DFT results

CaTeO4 in Pbcn, holes by r2SCAN + spin-orbit coupling (remark: The holes are so heavy that they may hop rather than move in bands, which the calculation assumes) => Seebeck coefficient at 600 K (doping 1e+18 per cm³) 807 μV/K, Seebeck coefficient at 600 K (doping 1e+19 per cm³) 608 μV/K, Seebeck coefficient at 600 K (doping 1e+20 per cm³) 410 μV/K, Seebeck coefficient at 600 K (doping 1e+21 per cm³) 218 μV/K
In2O3 in Pbcn, electrons by HSE06 + spin-orbit coupling => Seebeck coefficient at 600 K (doping 1e+18 per cm³) -375 μV/K, Seebeck coefficient at 600 K (doping 1e+19 per cm³) -188 μV/K, Seebeck coefficient at 600 K (doping 1e+20 per cm³) -58 μV/K
MgHgZn2Se4 in I-42m, no. 121, holes by HSE06 + spin-orbit coupling => Seebeck coefficient at 600 K (doping 1e+18 per cm³) 619 μV/K, Seebeck coefficient at 600 K (doping 1e+19 per cm³) 422 μV/K, Seebeck coefficient at 600 K (doping 1e+20 per cm³) 238 μV/K, Seebeck coefficient at 600 K (doping 1e+21 per cm³) 99 μV/K
disodium cyanamide (Na2CN2) in C2/m, no. 12, electrons by HSE06 + spin-orbit coupling => Seebeck coefficient at 600 K (doping 1e+18 per cm³) -538 μV/K, Seebeck coefficient at 600 K (doping 1e+19 per cm³) -341 μV/K, Seebeck coefficient at 600 K (doping 1e+20 per cm³) -158 μV/K, Seebeck coefficient at 600 K (doping 1e+21 per cm³) -43 μV/K